Compound  Symmetry  System  experiment  Method  Remark  Result
carbon  Fd-3m  -1.5% uniaxial strain along [110], other dimensions held  unstrained C (diamond, Fd-3m): highest zone-centre phonon = 1332 cm⁻¹ (single crystal, T2g, Raman)  r²SCAN+D3(BJ)  without LO-TO splitting  maximum zone-center phonon frequency (no LO-TO splitting) 1372 cm⁻¹
Ge2Sc2Se5  P-3m1  on the lattice of Ge2Ga2Se5  -  DFT-HSE06  -  computed band gap E_g 1.12 eV
MgZn3O4  P3m1  -2.4% biaxial strain in the (11-20) plane  -  DFT-PBEsol  -  strain perpendicular to the (11-20) plane 2.812 %
GaO3Sc  I4/mcm  -  -  MACE-MPA-0+D3(BJ) (machine-learned potential)  without LO-TO splitting  maximum zone-center phonon frequency (no LO-TO splitting) 859 cm⁻¹